Simulation summary

Within AM05, P substituting for C (next to 4 Ge) in Ge6Si5C3 (space group Cm) (1 in 6) (remark: doubtful: it includes the strain energy of another functional's geometry) is found to have a substitution energy of -1.46 eV.
A $\mathrm{In_{Au}}$ center in Au$_{2}$Pt$_{7}$Sr$_{3}$ (space group C2/m) (1-in-6 replacement) was studied in GGA-PBEsol, where its substitution energy equals -0.35 eV.
A $\mathrm{Si_{V}}$ center in D022 Al$_{3}$V (1-in-9 replacement) was studied in GGA-PBEsol, where its substitution energy equals 2.88 eV.
Within r²SCAN, a $\mathrm{Zn_{Cr}}$ center in MoSi2-type AlCr$_{2}$ (1-in-18 replacement) is found to have a substitution energy of 0.49 eV.
Within r²SCAN, a $\mathrm{Sn_{Hg}}$ center in Cu$_{2}$HgS$_{4}$Si (space group Pmn2$_{1}$) (1-in-4 replacement) is found to have a substitution energy of 0.21 eV.
Within PET-OMAD-S+D3(BJ) (machine-learned potential), a $\mathrm{Sb_{P}}$ center in chalcopyrite CdP$_{2}$Si (1-in-16 replacement) is found to have a substitution energy of 0.98 eV.
A $\mathrm{Ca_{Mg}}$ center (site 2 of 3) in Cu$_{2}$LaMg$_{6}$ (space group P4/mmm) (1-in-24 replacement) was studied in BLYP (remark: doubtful: it includes the strain energy of another functional's geometry), where its substitution energy equals 0.07 eV.
A $\mathrm{Si_{Ti}}$ center in NTi (1-in-27 replacement) was studied in r²SCAN+D3(BJ)-ATM, where its substitution energy equals 3.75 eV.
Within SevenNet-l3i5 (machine-learned potential), Y substituting for In in delafossite CuInO2 (space group R-3m) (1 in 7) is found to have a substitution energy of -4.76 eV.
Within GGA-PBEsol, a $\mathrm{Zr_{Ca}}$ center in Al$_{5}$CaRh (space group P4/mmm) (1-in-4 replacement) is found to have a substitution energy of -1.47 eV.
Within mBEEF, a $\mathrm{Y_{La}}$ center in orthorhombic perovskite GaLaO$_{3}$ (1-in-8 replacement) (remark: doubtful: it includes the strain energy of another functional's geometry) is found to have a substitution energy of 0.04 eV.
Within r²SCAN+D3(BJ)-ATM, F substituting for O in NaBa3BiO6 (space group R-3c) (1 in 24) is found to have a substitution energy of -1.39 eV.
A $\mathrm{Hf_{Zr}}$ center in N$_{4}$YZr$_{3}$ (space group Pm$\bar{3}$m) (1-in-12 replacement) was studied in BEEF-vdW, where its substitution energy equals 0.02 eV.
A $\mathrm{Bi_{Te}}$ center (site 2 of 6) in CsSiTe$_{3}$ (space group Cc) (1-in-24 replacement) was studied in PET-OMat-S (machine-learned potential), where its substitution energy equals 0.83 eV.
Zn substituting for In in InGa2AlP4 (space group Pm) (1 in 4) was studied in r²SCAN+SOC, where its substitution energy equals 0.60 eV.
Within LDA, a $\mathrm{Ca_{Mg}}$ center (next to 4 Pt and 4 Rh) in Mg$_{3}$Pt$_{2}$Rh (space group P$\bar{3}$m1) (1-in-24 replacement) (remark: doubtful: it includes the strain energy of another functional's geometry) is found to have a substitution energy of 0.76 eV.